Within HISS, an S vacancy in the near-interface region of amorphous Al₂O₃ on a single MoS₂ layer (1.5 Å into monolayer MoS₂ from interface 2, site bonded to 3 Mo) (remark: one site in one model; shallow levels aren't counted; a nearby site is lower; a lower state of another sort isn't counted; a broken-symmetry spin state) is found to have a stable charge q (EF at the ML MoS₂ VBM) of 1 e and a stable charge state with the Fermi level at the conduction band minimum of monolayer MoS₂ of -2 e.